First-principles data

Task: estimate the r2SCAN+rVV10 result for GaAl₃P₄ in P4̄3m.
Answer: DFT (r2SCAN+rVV10) work of adhesion to the silver (001) surface 1.27 J m-2 and wetting ratio with the silver (001) surface calculated using r2SCAN with the rVV10 van der Waals correction 0.50

Q: What does r2SCAN+rVV10 give for PbHf2O6 in P42/mnm (partner: Ag(001))?
A: The DFT (r2SCAN+rVV10) work of adhesion to the silver (001) surface is 1.66 J m-2.